First-principles data

* diamond cubic Si (Fd-3m), Ti on Si's site, charge -1, spin 1/2, about D2d symmetry, nucleus: Ti with 4 Si at 2.50 Å, part of the defect and with the most spin: DD-PBE0 on HSE06 geometries (remark: sensitive to the k-mesh) site spin magnetisation (Voronoi-cell integration) 0.636 electrons